{"formula": "a free-standing (111) film of 4 cation layers cut from polar orthorhombic (Pca21) Hf0.5Zr0.5O2", "case": "polar axis c, Hf and Zr in alternate planes, bare", "xc": "r²SCAN+rVV10", "remark": "not checked against measurements; includes the effect of the field from its faces' net charge", "excess energy per surface area (mean of both faces, relative to the crystal) [J/m²]": 1.630, "energy relative to the bulk monoclinic (P21/c) phase [meV per cation]": 615.9}
{"formula": "Pca2_1 ZrO2 (101) slab in vacuum (8 cation layers)", "case": "polar along c, 1 O removed from each face per 37 Å² cell and 2 Cl added per O removed, polarity labels refer to the as-cut slab", "xc": "PBEsol on r²SCAN+rVV10 geometries", "remark": "not checked against measurements; the film left that phase as it relaxed, and what it became depends on the search", "excess energy per surface area (mean of both faces, relative to the crystal and free HCl and H2O at 0 K) [J/m²]": 0.498, "energy relative to the bulk monoclinic (P21/c) phase and free HCl and H2O at 0 K [meV per cation]": 196.4, "energy change from the bare film (per O replaced by 2 Cl, taking up HCl and giving off H2O, negative if favorable) [eV]": -2.975, "vacuum level at the polarization's positive face minus that at its negative face [eV]": 0.01}
{"formula": "Pca2_1 HfO2 (011) slab in vacuum (8 cation layers)", "case": "polar along c, peroxide formed by adding 3 O to each face of the 37 Å² cell", "xc": "PBEsol on r²SCAN+rVV10 geometries", "remark": "not checked against measurements; includes the effect of the field from its faces' net charge", "excess energy per surface area (mean of both faces, relative to the crystal and free O2 at 0 K) [J/m²]": 2.197, "energy relative to the bulk monoclinic (P21/c) phase and free O2 at 0 K [meV per cation]": 696.7}